{"compound": "CoSi2", "space_group": "Fm-3m", "system": "free-standing 1.53 nm thick (111) film, 15 atomic layers, both faces Si-terminated and cut 0.77 Å above the next Co layer", "method": "r2SCAN meta-GGA", "remark": "this method missed its lab check on elements' work functions", "work function [eV]": 5.23}
{"compound": "O vacancy near the interface of HfO2/SiO2 on Si(001)", "system": "0.5 Å into the amorphous SiO2 from interface 2, the first interface of SiO2 with HfO2, at a site bonded to 2 Hf + 1 Si", "method": "r2SCAN meta-GGA", "remark": "one site in one model; a metastable level in HSE06; a nearby site is lower; a lower state of another sort isn't counted; the same calculation in HSE06 missed its lab check", "trap energy E_T − E_V for the +1/0 transition, referenced to the Si valence band [eV]": 0.03}
{"compound": "h-BN", "space_group": "P63/mmc", "system": "vacancy of B next to interstitial H, at the measured lattice, charge 0, spin 1, about C2v symmetry, nucleus: B with 3 N at 1.40 to 1.45 Å, 1.4 Å from the atom with the most spin, mean of 2 alike, the lower in isotropic coupling's size of 2 such", "method": "HSE06 hybrid DFT", "e²qQ/h for ¹¹B [MHz]": 3.48, "electric field gradient asymmetry parameter": 0.23, "spin-up minus spin-down electron count in the atom's Voronoi cell [electrons]": 0.004, "l = 0 projected spin population in the atom's PAW sphere [electrons]": -0.002, "N_p↑ − N_p↓ in the atom's PAW sphere [electrons]": -0.003}
{"compound": "the reaction Co(CH2CHCH)(CO)3* → Co(CO)3* + CH2CHCH* on Co(0001)", "method": "rev-vdW-DF2", "remark": "this method missed its lab check; the saddle is mainly another motion than the bond's breaking", "activation energy from the adsorbed reactant [eV]": 0.30}
{"compound": "wurtzite GaN", "system": "Ga-site Pt, net spin 3 μB at charge 0 and 2 μB at charge -1", "method": "r2SCAN + one-dimensional multiphonon theory with HSE06 coupling", "remark": "the carrier changes its orbital on the way; other routes probably dominate; such values missed their lab check badly, and real capture can be far faster", "σ_p (direct multiphonon, 300 K, q = -1) [cm²]": 5.1e-24}
{"compound": "otherwise hydrogen-terminated Si(110) surface", "system": "band of the Si-Cl stretch of Cl bonded to Si (mixed with the motion of the slab's own bonds; 2 modes per cell) at the reacting site after the step SiH2Cl2(g) → SiH2Cl* + Cl* (at two bonded surface atoms (bare Si and bare Si)), 1.3 nm² cell", "method": "r2SCAN+rVV10", "remark": "the product may have lower forms", "mean length of the bonds involved in the stretch [Å]": 2.069, "bond-projected interatomic force constant in Cartesian coordinates [eV/Å²]": 14.0, "weight of the assigned motion in the band [%]": 70}
{"compound": "Al0.75Sc0.25N (wurtzite), Ca content 8.33% and Zr content 8.33% of cation sites", "system": "stress-free, one quasi-random Al28Sc12Zr4Ca4N48 cell", "method": "r2SCAN+rVV10", "remark": "not checked against measurements", "lattice parameter a [Å]": 3.336, "c-axis length [Å]": 5.024}
{"compound": "the reaction SiClF3* → SiF3* + Cl* on Si-terminated hexagonal MoSi2(10-11)", "method": "RPBE//rev-vdW-DF2", "transition-state energy relative to the gas-phase reactant [eV]": 1.09}
{"compound": "CH3CH2CH3(a) → CH3CH2CH2(a) + H(a) on NiAl(110)-Al/Ni", "method": "optB88-vdW//rev-vdW-DF2", "remark": "the same calculation in rev-vdW-DF2 missed its lab check", "activation energy from the adsorbed reactant [eV]": 1.45, "transition-state energy relative to the gas-phase reactant [eV]": 1.10}
{"compound": "gaseous CrO⁺", "system": "quartet, cation of: chromium monoxide", "method": "ωB97X-D3(BJ)", "ZPVE [eV]": 0.059, "harm. freq. [1/cm]": 952}
{"compound": "Mo3Al", "space_group": "Pm-3n", "system": "interstitial Cl", "method": "GGA-PBEsol", "remark": "not checked against measurements", "E_f − E_f,min for Cl sites, Mo-rich limit bounded by zero native defect formation energy [eV]": 3.49, "E_f − E_f,min for Cl sites, Al-rich limit bounded by zero native defect formation energy [eV]": 2.94, "relative formation energy of Cl (most stable site = 0) at chemical potentials midway between the two limits [eV]": 2.60}
{"compound": "the gas-phase dissociative electron attachment e⁻ + Hf(NMe2)2(OMe) → Hf(NMe2)(OMe) + NMe2⁻", "method": "ωB97M-V//ωB97X-D3(BJ)", "remark": "not checked against measurements", "0 K thermochemical threshold energy [eV]": 3.16}
{"compound": "InGaZnO4 with an amorphous structure", "system": "O atom (of a hydroxyl; neighbours Zn at 1.91 Å (which has 4 O), Ga at 2.13 Å (5 O), In at 2.31 Å (6 O); H at 0.979 Å; 0.98 Å from the defect) at interstitial H (charge +1; as a hydroxyl; nearest metals Zn at 2.2 Å, In at 2.5 Å, In at 2.6 Å, Ga at 2.6 Å and In at 2.7 Å)", "method": "HSE06 on r2SCAN geometries", "remark": "such values missed their lab check; a learned potential made the glass", "¹⁷O quadrupole coupling C_Q (eQV_zz/h) [MHz]": -5.75, "quadrupolar asymmetry parameter η_Q": 0.70}
{"compound": "vacancy of Pb paired with a vacancy of O at the 180° domain wall on (100) in tetragonal PbTiO3", "system": "with a and b clamped to SrTiO3, charge 0, defect at (0, 0, 0) and (-0.5, -0.5, 0) of the non-polar parent's cell, one defect per 65 Å² of wall, wall moving held flat", "method": "r2SCAN on r2SCAN+rVV10 geometries", "remark": "not checked against measurements", "pristine-wall migration barrier for the same area of wall [eV]": 0.331}
{"compound": "Ni occupying Al sites at the coincidence-lattice interface of NiAl(110) against Ta-terminated TaN(0001) (WC structure)", "system": "one antisite atom per 1.51 nm², matched at 13:20 surface cells, rotated by 16.1°, TaN strained by 1.5% and -0.6%", "method": "r2SCAN meta-GGA", "remark": "not checked against measurements; an idealized interface, with no sites tried inside the TaN; the host has moments that may be an artifact; the conductor would break within itself first", "free-surface segregation energy from a substitutional site in bulk NiAl (negative if bound) (antisite atom on the TaN fracture surface) [eV]": 1.13}
{"compound": "amorphous HfO2 with 6.7 OH per nm²", "system": "tetrakis(tert-butoxo)hafnium adsorbed on a full inhibitor layer of butanethiol (bound by BuSH + OH* → C4H9S* + H2O; 3.3 per nm²), less one molecule per cell,, 1.19 nm² cell", "method": "optB88-vdW//r2SCAN+rVV10", "remark": "not checked against measurements; crowded by its periodic images; one patch of a glass that a learned potential made", "molecular E_ads, negative for exothermic adsorption [eV]": -1.43}
{"compound": "Al1 Cu2 Ti1", "space_group": "Fm-3m, No. 225", "system": "r2SCAN structure", "method": "HSE06 + Boltzmann transport with a constant relaxation time", "remark": "the same calculation in r2SCAN missed its lab check on Hall coefficients for a constant mean free path", "ordinary Hall effect (OHE) coefficient at 295 K (weak field, negative for electrons) [×10⁻¹⁰ m³/C]": -1.98}
{"compound": "monoclinic (P21/c) Hf0.5Zr0.5O2 with Y on 6.25% of the cation sites and Ta on 6.25% of the cation sites", "system": "clamped to the polar phase's (001) plane at -2% biaxial strain, in its own lowest orientation, one quasi-random Hf14Zr14Y2Ta2O64 cell", "method": "r2SCAN meta-GGA", "remark": "not checked against measurements", "shortest lattice parameter of the pseudocubic cell [Å]": 4.960, "intermediate pseudocubic lattice constant [Å]": 5.167, "longest edge of the pseudocubic cell [Å]": 5.391}
{"compound": "the gas-phase dissociative electron attachment e⁻ + YCl3(CO) → YCl2(CO) + Cl⁻", "method": "ωB97M-V//ωB97X-D3(BJ)", "remark": "not checked against measurements", "0 K thermochemical threshold energy [eV]": 1.55}
{"compound": "substitutional W at the Si site 0.6 Å below the Co/Si-terminated CoSi(100) surface", "method": "RPBE on rescaled rev-vdW-DF2 geometries", "remark": "the same calculation in rev-vdW-DF2 missed its lab check on pure metals", "impurity segregation energy, E(this site) − E(same site type 4.4 Å deep) [eV]": -0.35}
{"compound": "substitutional Br on the Se site in freestanding 1T-HfSe2 monolayer", "method": "HSE06 hybrid DFT", "remark": "depends on the cell's size; a lower bound, as the guest's own compounds aren't counted; not checked against measurements", "E^f[D^0] at the Hf-rich limit, with solid Br as the Br reservoir [eV]": -2.05, "E^f[D^0] at the Se-rich limit, with solid Br as the Br reservoir [eV]": 0.28}
{"compound": "the gas-phase ion-pair formation e⁻ + C2F3Cl → C2F3⁺ + Cl⁻ + e⁻", "system": "parent molecule: chlorotrifluoroethylene", "method": "ωB97M-V//ωB97X-D3(BJ)", "remark": "not checked against measurements; a ground state's spin is unsure", "0 K thermochemical threshold energy [eV]": 10.51}
{"compound": "non-crystalline In–Ga–Zn oxide with [In]:[Ga]:[Zn] = 2:1:1", "system": "O atom (bonded to 2 In and 2 Zn; 2.72 Å from the defect) at an O vacancy (charge 0; the missing O was bonded to 2 In, 1 Ga and 1 Zn; nearest metals Ga at 1.7 Å, In at 2.0 Å, In at 2.2 Å, Zn at 2.2 Å and Zn at 3.1 Å)", "method": "HSE06 on r2SCAN geometries", "remark": "such values missed their lab check; a learned potential made the glass; it may ionize in a larger cell", "¹⁷O quadrupole coupling C_Q (eQV_zz/h) [MHz]": -1.58}
{"compound": "cerium-doped tetragonal-phase HfO2 (P42/nmc), doping level 6.25% of cation sites", "system": "clamped to the polar phase's (111) plane at +2% biaxial strain, in its own lowest orientation, one quasi-random Hf30Ce2O64 cell", "method": "DFT-LDA", "remark": "the same calculation in r2SCAN+rVV10 missed its lab check; the tetragonal cell is distorted, and is tetragonal only on average", "average clamped static dielectric constant": 26.1, "static permittivity normal to the film at fixed strain, with its fourfold axis at about 55° to the film's normal": 24.8, "smallest principal component of the clamped static dielectric tensor": 20.4, "second-largest principal static permittivity at constant strain": 27.8, "highest principal static k value at fixed strain": 30.1}